Calculated properties

HSE gives S on C's site next to interstitial C in C (Fd-3m) (charge +1, spin 1/2, about C1 symmetry, nucleus: S with 5 C at 1.65 to 1.78 Å, part of the defect, 2.79 Å from the atom with the most spin) (remark: the isotropic part lacks core polarization) an isotropic ³³S hyperfine coupling a of -1.58 MHz and an axial ³³S hyperfine coupling b (A∥ = a + 2b) of 0.79 MHz.
r2SCAN on HSE06 geometries predicts that S on O's site next to interstitial H in monoclinic HfO2 (P21/c) (charge 0, spin 1/2, on the O site with 3 Hf at a mean 2.08 Å, about C1 symmetry, nucleus: S with 1 H at 1.84 Å and 3 Hf at 2.39 to 2.57 Å, part of the defect, 1.84 Å from the atom with the most spin) (remark: this charge is never the stable one; the isotropic part lacks core polarization) has an isotropic ³³S hyperfine coupling a of 33.2 MHz and an axial ³³S hyperfine coupling b (A∥ = a + 2b) of 31.9 MHz.
DD-PBE0 on HSE06 geometries gives Hf on Si's site next to S on O's site in alpha-quartz SiO2 (P3221) (charge -1, spin 1/2, about C1 symmetry, nucleus: S with 1 Si at 2.06 Å and 1 Hf at 2.42 Å, part of the defect, 2.42 Å from the atom with the most spin) (remark: this charge is never the stable one; the isotropic part lacks core polarization) an isotropic ³³S hyperfine coupling a of 9.52 MHz and an axial ³³S hyperfine coupling b (A∥ = a + 2b) of 13.2 MHz.